Relaxed structures from a DFT study of interstitial H at the Sb core of the 30° Shockley partial in GaSb (F-43m)

They can include metastable forms and reference structures, such as a clean host or a free molecule. Learned potentials proposed many of the starting structures, and made any amorphous part.

The defect in the dipole's cell (Ga288HSb288), relaxed in r2SCAN:
577
Lattice="23.1983 -21.2788 1.0439 21.9976 21.2788 -0.9209 0 0 17.3492" pbc="T T T"
Sb 13.522 10.179 -0.389
Ga 31.084 11.088 -0.314
Sb 18.603 6.632 -0.2
Sb 26.135 6.628 -0.165
Ga 21.114 7.508 -0.164
Ga 28.63 7.514 -0.222
Sb 21.09 10.166 -0.178
Sb 28.6 10.168 -0.228
Ga 23.597 11.048 -0.173
Ga 16.046 11.052 -0.25
Sb 16.073 13.716 -0.218
Ga 26.108 14.596 -0.169
Sb 23.712 3.085 -0.079
Ga 18.664 3.974 -0.127
Ga 26.206 3.974 -0.106
Sb 23.605 13.707 -0.135
Ga 18.595 14.592 -0.145
Sb 18.66 17.251 -0.053
Sb 26.149 17.253 -0.087
Ga 21.182 18.149 -0.026
Sb 13.86 -0.477 0.12
Ga 16.336 0.44 0.058
Ga 23.837 0.432 0.051
Ga 14.007 -3.125 0.297
Ga 29.069 -3.099 0.265
Sb 31.697 -7.507 0.434
Sb 34.23 -3.881 0.434
Ga 11.565 -6.663 0.489
Ga 34.214 -6.568 0.536
Sb 11.529 -4.015 0.473
Sb 9.076 -7.555 0.638
Ga 6.655 -3.139 0.76
Ga 36.775 -3.041 0.931
Sb 6.825 -0.467 0.906
Ga 4.353 0.458 1.018
Sb 44.58 -0.463 1.196
Ga 42.11 0.445 1.258
Sb 4.592 3.113 1.302
Sb 36.936 -0.396 1.413
Ga 7.139 3.991 1.366
Sb 7.191 6.652 1.478
Ga 37.321 4.052 1.625
Sb 37.361 6.69 1.661
Ga 9.728 7.496 1.686
Sb 12.337 3.053 1.827
Sb 34.835 3.218 1.827
Ga 32.366 7.572 1.798
Sb 32.344 10.212 1.824
Ga 12.26 11.094 1.753
Ga 14.855 3.965 1.948
Sb 14.808 6.628 1.863
Sb 29.892 6.639 1.936
Sb 17.313 10.172 1.933
Ga 29.952 3.982 2.005
Sb 22.375 6.622 2.013
Ga 17.326 7.511 1.954
Ga 24.876 7.502 2.004
Sb 24.844 10.156 1.993
Ga 27.342 11.036 1.951
Ga 19.829 11.05 1.988
Sb 19.846 13.711 2.027
Sb 27.33 13.686 1.989
Ga 22.358 14.597 2.043
Sb 32.523 -0.439 2.13
Sb 19.941 3.088 2.063
Sb 27.467 3.088 2.065
Ga 22.443 3.967 2.076
Sb 22.415 17.256 2.134
Ga 24.925 18.157 2.107
Sb 25.136 -0.456 2.21
Ga 20.081 0.437 2.221
Ga 27.627 0.434 2.167
Sb 17.59 -0.451 2.251
Ga 12.654 0.445 2.28
Sb 20.266 -18.168 2.386
Ga 22.771 -17.269 2.351
Sb 22.841 -14.613 2.435
Ga 25.352 -13.727 2.446
Ga 22.836 -6.643 2.44
Sb 22.774 -3.989 2.367
Ga 17.742 -3.103 2.384
Ga 25.277 -3.109 2.374
Ga 17.855 -13.709 2.496
Sb 17.859 -11.059 2.52
Sb 25.376 -11.068 2.476
Ga 20.358 -10.178 2.475
Ga 27.892 -10.192 2.522
Sb 20.334 -7.525 2.454
Sb 27.883 -7.531 2.494
Ga 15.31 -6.654 2.527
Sb 15.258 -4.001 2.466
Sb 30.356 -3.983 2.477
Ga 32.865 -3.057 2.53
Ga 12.843 -10.184 2.639
Sb 12.815 -7.534 2.65
Ga 30.398 -6.643 2.576
Sb 32.948 -11.101 2.685
Sb 35.48 -7.504 2.74
Ga 10.316 -3.28 2.72
Ga 34.81 0.705 2.663
Ga 7.825 -6.72 2.837
Sb 7.822 -4.083 2.911
Ga 38.012 -6.657 2.983
Sb 10.335 -0.648 2.976
Sb 38.066 -3.995 3.074
Ga 7.962 0.487 3.129
Ga 40.614 -3.132 3.168
Sb 3.103 -0.452 3.188
Ga 0.615 0.448 3.268
Sb 40.884 -0.477 3.409
Ga 38.418 0.389 3.514
Sb 8.396 3.095 3.557
Sb 38.543 3.079 3.736
Ga 36.113 7.573 3.839
Ga 10.983 3.877 3.93
Sb 10.99 6.57 3.896
Ga 33.63 4.173 3.986
Sb 33.594 6.781 3.98
Ga 13.511 7.493 4.005
Sb 13.518 10.175 3.951
Ga 31.096 11.053 4.024
Sb 18.6 6.628 4.139
Ga 28.637 7.515 4.112
Sb 28.601 10.165 4.11
Ga 16.04 11.056 4.09
Sb 16.062 13.724 4.123
Sb 16.154 3.08 4.156
Sb 31.213 3.091 4.157
Ga 18.663 3.971 4.212
Ga 26.206 3.967 4.229
Sb 26.143 6.623 4.169
Ga 21.111 7.506 4.174
Sb 21.088 10.163 4.159
Ga 23.595 11.046 4.165
Sb 23.602 13.705 4.203
Ga 18.587 14.594 4.198
Ga 26.106 14.592 4.175
Ga 31.282 0.409 4.308
Sb 23.714 3.084 4.254
Sb 18.645 17.254 4.297
Sb 26.146 17.251 4.257
Ga 21.166 18.151 4.315
Sb 21.384 -0.452 4.382
Sb 28.813 -0.457 4.389
Ga 16.34 0.433 4.423
Ga 23.873 0.431 4.366
Sb 24.01 -18.165 4.512
Ga 26.534 -17.27 4.523
Ga 21.507 -3.105 4.523
Sb 13.854 -0.468 4.524
Ga 19.025 -17.275 4.572
Sb 19.091 -14.617 4.646
Sb 26.606 -14.611 4.615
Ga 21.591 -13.728 4.61
Sb 21.608 -11.07 4.64
Ga 24.114 -10.187 4.64
Sb 24.096 -7.53 4.618
Ga 26.607 -6.655 4.647
Ga 19.076 -6.644 4.62
Sb 19.015 -3.991 4.55
Sb 26.549 -3.998 4.565
Ga 14.011 -3.124 4.641
Ga 29.055 -3.103 4.608
Ga 29.13 -13.731 4.684
Sb 29.163 -11.065 4.706
Ga 16.607 -10.18 4.697
Sb 16.582 -7.532 4.68
H 10.661 -0.597 4.66
Sb 14.115 -11.069 4.778
Ga 31.688 -10.183 4.827
Sb 31.701 -7.505 4.771
Sb 34.247 -3.884 4.768
Ga 11.578 -6.708 4.867
Ga 34.221 -6.57 4.87
Sb 11.553 -4.064 4.898
Sb 9.081 -7.582 4.984
Ga 6.651 -3.138 5.122
Ga 36.815 -3.084 5.247
Ga 34.895 0.7 5.177
Sb 6.805 -0.469 5.303
Ga 4.339 0.456 5.386
Sb 44.532 -0.458 5.543
Ga 42.048 0.444 5.631
Sb 4.583 3.112 5.647
Sb 37.175 -0.466 5.696
Ga 7.127 3.992 5.725
Sb 7.187 6.652 5.821
Ga 37.346 4.059 5.913
Sb 37.369 6.695 5.982
Ga 9.725 7.496 6.028
Sb 34.876 3.197 6.076
Ga 12.257 11.095 6.091
Sb 12.317 3.009 6.183
Sb 14.798 6.608 6.203
Ga 32.358 7.573 6.186
Sb 32.345 10.207 6.189
Ga 14.843 3.937 6.288
Ga 29.943 3.982 6.305
Sb 22.38 6.624 6.348
Sb 29.884 6.637 6.276
Ga 17.318 7.499 6.291
Ga 24.881 7.502 6.337
Sb 17.307 10.162 6.267
Sb 24.845 10.156 6.329
Ga 19.825 11.041 6.324
Ga 27.344 11.034 6.291
Sb 27.332 13.684 6.331
Sb 32.746 -0.381 6.413
Sb 19.952 3.089 6.397
Sb 27.46 3.086 6.405
Ga 22.45 3.969 6.412
Sb 19.843 13.7 6.361
Ga 22.353 14.59 6.38
Ga 24.911 18.151 6.446
Ga 20.14 0.439 6.538
Ga 27.58 0.432 6.545
Sb 22.406 17.248 6.466
Sb 17.666 -0.46 6.563
Sb 25.104 -0.46 6.566
Sb 20.254 -18.168 6.728
Ga 22.763 -17.269 6.692
Sb 22.772 -3.992 6.705
Ga 17.763 -3.114 6.716
Ga 25.273 -3.112 6.712
Ga 12.578 0.396 6.737
Sb 22.836 -14.612 6.774
Ga 17.861 -13.708 6.826
Ga 25.348 -13.723 6.784
Sb 25.376 -11.064 6.813
Ga 20.359 -10.179 6.811
Sb 20.333 -7.526 6.791
Sb 27.892 -7.521 6.832
Ga 22.834 -6.646 6.778
Sb 15.282 -4.015 6.796
Sb 30.379 -3.96 6.809
Sb 17.861 -11.06 6.855
Ga 27.894 -10.184 6.864
Ga 15.331 -6.669 6.859
Ga 30.411 -6.626 6.91
Ga 32.893 -3.017 6.853
Sb 32.945 -11.102 7.024
Ga 12.864 -10.249 6.971
Sb 12.86 -7.618 6.976
Sb 35.473 -7.504 7.082
Ga 10.318 -3.261 7.137
Ga 7.827 -6.72 7.174
Ga 38.003 -6.654 7.333
Sb 7.823 -4.08 7.267
Sb 38.045 -3.989 7.44
Ga 40.587 -3.117 7.515
Sb 3.06 -0.457 7.519
Ga 7.952 0.462 7.536
Ga 0.599 0.456 7.587
Sb 10.311 -0.678 7.788
Sb 40.765 -0.452 7.79
Ga 38.278 0.484 7.943
Sb 8.394 3.081 7.903
Sb 38.51 3.144 8.086
Sb 10.988 6.572 8.235
Ga 36.122 7.538 8.181
Ga 10.981 3.883 8.274
Ga 33.644 4.004 8.3
Sb 33.63 6.659 8.306
Ga 13.511 7.494 8.342
Sb 13.517 10.173 8.286
Sb 28.598 10.156 8.448
Ga 16.042 11.048 8.425
Ga 31.081 11.069 8.364
Sb 16.172 3.08 8.491
Sb 31.178 3.116 8.485
Ga 18.674 3.977 8.545
Sb 18.607 6.633 8.474
Sb 26.135 6.624 8.509
Ga 21.117 7.509 8.509
Ga 28.63 7.504 8.453
Sb 21.088 10.165 8.497
Ga 23.595 11.045 8.503
Sb 16.068 13.713 8.455
Sb 23.597 13.703 8.542
Ga 18.589 14.59 8.529
Ga 26.098 14.59 8.513
Ga 31.404 0.473 8.557
Sb 23.715 3.083 8.594
Ga 26.207 3.971 8.568
Sb 18.651 17.249 8.62
Sb 26.128 17.245 8.596
Ga 21.169 18.149 8.648
Sb 21.374 -0.454 8.735
Sb 28.911 -0.449 8.69
Ga 16.462 0.441 8.727
Ga 23.853 0.43 8.72
Sb 24.007 -18.162 8.849
Sb 14.018 -0.49 8.811
Ga 19.019 -17.269 8.915
Ga 26.529 -17.263 8.865
Ga 21.586 -13.724 8.95
Sb 19.019 -3.998 8.892
Sb 26.556 -3.988 8.902
Ga 21.509 -3.107 8.863
Ga 29.067 -3.099 8.94
Sb 19.083 -14.611 8.987
Sb 26.602 -14.606 8.953
Ga 29.13 -13.736 9.03
Sb 21.607 -11.066 8.979
Sb 29.161 -11.069 9.047
Ga 16.605 -10.195 9.036
Ga 24.114 -10.183 8.978
Sb 16.584 -7.543 9.023
Sb 24.099 -7.525 8.955
Ga 19.076 -6.651 8.962
Ga 26.611 -6.647 8.984
Ga 14.039 -3.153 8.974
Sb 14.117 -11.101 9.128
Sb 31.695 -7.505 9.11
Sb 34.229 -3.879 9.109
Ga 31.685 -10.183 9.165
Ga 11.617 -6.829 9.174
Ga 34.213 -6.566 9.21
Sb 11.627 -4.218 9.185
Sb 9.083 -7.578 9.32
Ga 6.619 -3.123 9.459
Ga 36.775 -3.039 9.605
Sb 6.662 -0.451 9.648
Ga 4.221 0.474 9.733
Sb 44.555 -0.462 9.863
Ga 42.091 0.447 9.927
Sb 4.571 3.117 9.99
Sb 36.941 -0.393 10.087
Ga 7.137 3.967 10.079
Sb 7.187 6.635 10.166
Ga 37.321 4.053 10.304
Sb 37.36 6.69 10.345
Ga 9.722 7.492 10.369
Ga 12.258 11.093 10.427
Sb 12.364 3.032 10.504
Sb 34.835 3.217 10.504
Sb 14.814 6.628 10.535
Ga 32.365 7.562 10.474
Sb 32.348 10.199 10.5
Ga 14.87 3.965 10.621
Sb 29.891 6.632 10.612
Ga 17.33 7.512 10.628
Sb 17.313 10.173 10.607
Ga 27.346 11.04 10.625
Sb 19.951 3.091 10.737
Sb 27.465 3.086 10.741
Ga 22.45 3.971 10.749
Ga 29.951 3.977 10.681
Sb 22.38 6.626 10.687
Ga 24.88 7.505 10.678
Sb 24.848 10.159 10.667
Ga 19.827 11.049 10.662
Sb 19.84 13.709 10.701
Sb 27.34 13.691 10.661
Ga 22.349 14.593 10.719
Sb 10.366 -0.689 10.764
Sb 32.523 -0.438 10.806
Ga 27.624 0.432 10.846
Sb 22.396 17.251 10.808
Ga 24.9 18.152 10.785
Sb 17.668 -0.458 10.925
Sb 25.133 -0.455 10.891
Ga 12.749 0.422 10.938
Ga 20.136 0.441 10.896
Ga 22.762 -17.265 11.028
Sb 22.774 -3.988 11.046
Sb 20.258 -18.167 11.061
Sb 22.835 -14.61 11.11
Ga 25.346 -13.723 11.123
Sb 20.334 -7.525 11.134
Ga 22.835 -6.643 11.117
Sb 15.292 -4.019 11.14
Ga 17.769 -3.112 11.057
Ga 25.276 -3.109 11.05
Ga 17.854 -13.71 11.173
Sb 17.858 -11.06 11.2
Sb 25.372 -11.065 11.152
Ga 20.357 -10.178 11.152
Ga 27.889 -10.189 11.203
Sb 27.881 -7.529 11.171
Ga 15.332 -6.671 11.199
Sb 30.355 -3.981 11.152
Ga 32.864 -3.056 11.205
Ga 12.868 -10.255 11.321
Sb 12.866 -7.626 11.335
Ga 30.396 -6.642 11.252
Ga 10.363 -3.288 11.318
Ga 34.813 0.704 11.339
Sb 32.945 -11.104 11.36
Sb 35.478 -7.505 11.414
Ga 7.834 -6.699 11.509
Sb 7.848 -4.058 11.579
Ga 38.01 -6.658 11.657
Sb 38.064 -3.995 11.749
Ga 40.612 -3.131 11.844
Ga 8.088 0.405 11.771
Sb 3.006 -0.458 11.881
Ga 0.546 0.456 11.953
Sb 40.884 -0.476 12.088
Ga 38.419 0.389 12.193
Sb 8.449 3.038 12.23
Sb 38.541 3.08 12.416
Ga 36.115 7.569 12.532
Ga 11.016 3.872 12.608
Sb 11 6.566 12.565
Sb 13.52 10.178 12.623
Ga 33.631 4.172 12.663
Sb 33.594 6.78 12.658
Ga 13.517 7.498 12.676
Ga 31.097 11.057 12.694
Sb 16.168 3.087 12.829
Sb 31.213 3.091 12.834
Sb 18.607 6.633 12.812
Sb 26.143 6.624 12.845
Ga 21.116 7.51 12.847
Ga 28.637 7.516 12.786
Sb 21.091 10.166 12.833
Sb 28.603 10.166 12.782
Ga 23.597 11.049 12.839
Ga 16.042 11.058 12.764
Sb 16.062 13.726 12.798
Ga 26.105 14.596 12.843
Sb 23.714 3.086 12.931
Ga 18.672 3.977 12.883
Ga 26.205 3.968 12.905
Sb 23.604 13.706 12.875
Ga 18.586 14.595 12.875
Sb 26.15 17.252 12.919
Ga 31.282 0.409 12.986
Sb 18.642 17.254 12.974
Ga 21.162 18.151 12.995
Sb 28.812 -0.457 13.067
Sb 21.384 -0.449 13.08
Ga 16.387 0.439 13.056
Ga 23.873 0.433 13.053
Sb 23.997 -18.162 13.189
Ga 26.523 -17.262 13.206
Sb 19.017 -3.989 13.238
Sb 26.547 -3.996 13.243
Ga 21.509 -3.103 13.204
Sb 13.926 -0.466 13.154
Ga 19.022 -17.274 13.25
Sb 19.088 -14.616 13.325
Sb 26.6 -14.605 13.292
Ga 21.588 -13.726 13.289
Sb 21.605 -11.068 13.318
Ga 24.111 -10.185 13.317
Sb 24.094 -7.528 13.296
Ga 26.604 -6.652 13.324
Ga 19.076 -6.642 13.304
Ga 14.019 -3.125 13.289
Ga 29.054 -3.102 13.285
Ga 29.13 -13.738 13.367
Sb 29.163 -11.07 13.383
Ga 16.607 -10.179 13.379
Sb 16.583 -7.53 13.369
Sb 31.7 -7.506 13.445
Sb 34.247 -3.884 13.443
Sb 14.118 -11.074 13.486
Ga 31.687 -10.184 13.502
Ga 11.597 -6.726 13.487
Ga 34.221 -6.57 13.544
Sb 11.575 -4.094 13.504
Sb 9.092 -7.578 13.647
Ga 6.646 -3.111 13.779
Ga 36.815 -3.085 13.923
Sb 6.781 -0.448 13.948
Ga 34.897 0.699 13.853
Ga 4.316 0.455 14.017
Sb 44.518 -0.459 14.243
Ga 42.037 0.443 14.321
Sb 4.588 3.107 14.313
Sb 37.177 -0.467 14.374
Ga 7.153 3.946 14.39
Sb 7.198 6.621 14.489
Ga 37.346 4.058 14.596
Sb 37.369 6.695 14.672
Ga 9.728 7.49 14.695
Sb 10.229 -0.622 14.846
Sb 12.358 3.021 14.847
Sb 34.876 3.197 14.753
Ga 12.258 11.093 14.764
Sb 14.812 6.628 14.872
Ga 32.359 7.581 14.86
Sb 17.315 10.173 14.941
Sb 32.344 10.218 14.862
Ga 14.856 3.965 14.957
Ga 29.943 3.986 14.981
Sb 22.379 6.625 15.023
Sb 29.885 6.642 14.951
Ga 17.328 7.512 14.964
Ga 24.881 7.505 15.012
Sb 24.848 10.16 15.003
Ga 19.831 11.048 14.998
Ga 27.347 11.043 14.962
Sb 19.849 13.706 15.036
Sb 27.341 13.695 14.995
Sb 32.748 -0.381 15.088
Sb 19.946 3.092 15.075
Sb 27.46 3.089 15.081
Ga 22.447 3.97 15.089
Ga 22.359 14.594 15.053
Sb 22.417 17.252 15.139
Ga 24.925 18.154 15.111
Ga 20.105 0.44 15.229
Ga 27.579 0.434 15.225
Sb 25.101 -0.458 15.251
Sb 17.619 -0.449 15.257
Ga 12.58 0.385 15.281
Sb 20.251 -18.169 15.405
Ga 22.759 -17.268 15.37
Sb 22.769 -3.989 15.387
Ga 17.747 -3.103 15.396
Ga 25.271 -3.11 15.391
Sb 22.834 -14.611 15.451
Ga 17.86 -13.705 15.506
Ga 25.346 -13.722 15.462
Sb 17.86 -11.056 15.538
Sb 25.376 -11.063 15.489
Ga 20.358 -10.176 15.491
Ga 27.894 -10.182 15.537
Sb 20.331 -7.523 15.474
Sb 27.892 -7.52 15.506
Ga 15.315 -6.65 15.537
Ga 22.832 -6.644 15.457
Sb 15.263 -3.997 15.472
Sb 30.38 -3.96 15.484
Ga 32.894 -3.018 15.528
Ga 30.411 -6.627 15.585
Sb 32.946 -11.106 15.695
Ga 12.85 -10.199 15.661
Sb 12.829 -7.556 15.666
Ga 10.313 -3.107 15.654
Sb 35.474 -7.505 15.756
Ga 7.835 -6.696 15.832
Sb 7.856 -4.058 15.903
Ga 38.003 -6.654 16.008
Sb 38.046 -3.99 16.116
Ga 8.193 0.411 16.139
Ga 40.589 -3.119 16.194
Sb 3.096 -0.456 16.189
Ga 0.626 0.453 16.271
Sb 40.764 -0.455 16.479
Ga 38.278 0.48 16.625
Sb 8.428 3.057 16.576
Sb 38.513 3.139 16.764
Ga 10.99 3.893 16.92
Sb 10.999 6.58 16.903
Ga 36.115 7.562 16.86
Ga 33.645 4.009 16.975
Sb 33.629 6.666 16.981
Ga 13.518 7.501 17.012
Ga 31.407 0.475 17.23
Sb 16.156 3.088 17.165
Sb 31.179 3.119 17.16
Sb 21.35 -0.451 17.419
Sb 28.915 -0.448 17.363
Sb 24.016 -18.163 17.52
Ga 26.539 -17.267 17.53
Ga 21.497 -3.105 17.541
Ga 19.02 -17.27 17.593
Sb 26.608 -14.609 17.625
Ga 21.588 -13.726 17.627
Sb 24.102 -7.526 17.63
Ga 19.065 -6.643 17.64
Sb 19.003 -3.989 17.572
Sb 26.558 -3.989 17.576
Sb 19.085 -14.612 17.663
Ga 29.136 -13.738 17.687
Sb 21.609 -11.068 17.654
Sb 29.164 -11.071 17.714
Ga 16.598 -10.181 17.714
Ga 24.116 -10.183 17.654
Sb 16.569 -7.529 17.701
Ga 26.613 -6.647 17.658
Sb 14.103 -11.069 17.812
Ga 31.688 -10.186 17.836
